Calculations on the polar dissociation of an isolated SnOI molecule to SnO⁺ and I⁻ by electron impact with PBE0-D3(BJ)//ωB97X-D3(BJ) (remark: not checked against measurements) yield a thermochemical threshold energy at 0 K of 7.46 eV. Calculations on the electron-induced ion-pair dissociation of gaseous Mo(C₆H₆)(CO)₃ into CO⁺ and Mo(C₆H₆)(CO)₂⁻ with PBE0-D3(BJ)//ωB97X-D3(BJ) (remark: not checked against measurements) yield a thermochemical threshold energy at 0 K of 15.10 eV. Calculations on the gas-phase dissociative ionization e⁻ + SnMe(OH) → Sn(OH) + CH3⁺ + 2 e⁻ with PBE0-D3(BJ)//ωB97X-D3(BJ) (remark: not checked against measurements) yield a thermochemical threshold energy at 0 K of 12.40 eV. Calculations on the gas-phase dissociative ionization e⁻ + SnMe3(SMe) → SnMe2(SMe) + CH3⁺ + 2 e⁻ with ωB97M-V//ωB97X-D3(BJ) (remark: not checked against measurements) yield a thermochemical threshold energy at 0 K of 12.64 eV.